DFT results

Calculations on the (10-10) trigonal Ta4Nb5 surface (P-3m1) (8.0 Å film) with HISS yield a calculated band gap of 0.0 eV.
Calculations on LaAl4 (I4/mmm) with r²SCAN+rVV10 yield a DOS near E_F (about ±0.4 eV) of 0.461 states/eV per atom.
Calculations on the (100) monoclinic TaNb6Ru7 surface (C2/m) (9.2 Å film) with DFT-r2SCAN yield a work function φ of 4.1 eV.
With DFT-PBEsol, we obtain for a neutral Se vacancy (next to 3 In and 1 Sn) in SnGeIn4Se8 (R3m) (28-atom cell, from the pure elements) an E_f of 0.8 eV.
Calculations on the (100) monoclinic RhAg2F8 surface (C2/m) (9.6 Å film) with DFT (LDA) yield a magnetic moment of 0.1 Bohr magnetons per atom.
Calculations on a Cu-on-Zn substitution in cubic Ra2ZnTeO6 (Fm-3m) (1 in 4) with DFT-PBEsol yield a net spin magnetization integrated over the cell of 0.999 μB and a maximum site-projected spin moment of 0.550 μB.
With vdW-DF, we obtain for a neutral vacant Au site in cubic Ti3AuH3 (Pm-3n) (28-atom cell) a DOS near E_F (about ±0.4 eV) of 0.724 states/eV per atom.
Calculations on the (11-20) trigonal Ni3AuInBi surface (P3m1) (8.8 Å film) with MS-PBEl yield a calculated band gap of 0.0 eV.
Calculations on the (11-20) rhombohedral ZnAlAsSe surface (R3m) (6.0 Å film) with DFT-PBEsol yield an E_vac − E_VBM of 5.6 eV.
With DFT-PBEsol, we obtain for a Mn-on-Fe substitution (next to 3 Co, 6 Fe and 3 Ni) in trigonal Fe2Co5Ni3 (P3m1) (25% Mn) a cell parameter a of 2.450 Å, a unit cell dimension c of 19.97 Å, an average distance from the dopant site to its 12 nearest neighbors of 2.422 Å and a volume change per atom of -0.736 %.
With DFT-HSE06, we obtain for a neutral In interstitial in tetragonal La5InTe4 (I4/m) (30-atom cell, from the pure elements) (remark: doubtful: it includes the strain energy of another functional's geometry) an E_f of 2.7 eV.
Calculations on a Te-on-Se substitution in cubic BeZn3Se4 (P-43m) (1 in 16) with DFT-PBEsol yield an energy of substitution of 0.8 eV.
With DFT-HSE06, we obtain for Cd substituting for Zn in Mg3Zn2 (C2/m) (1 in 12) a DOS near E_F (about ±0.4 eV) of 0.267 states/eV per atom.
With N12, we obtain for a neutral Ga vacancy (site 3 of 5) in InGa5AlSb7 (Cm) (28-atom cell, from the pure elements) (remark: doubtful: it includes the strain energy of another functional's geometry) an E_f of 2.1 eV.
With SG4, we obtain for a Ti-on-Pd substitution in tetragonal TaPd (P4/nmm) (1 in 16) a DOS near E_F (about ±0.4 eV) of 0.692 states/eV per atom.
Calculations on PdPtSe2O6 (P-1) with r²SCAN+rVV10 yield a heat of formation of -0.7 eV per atom.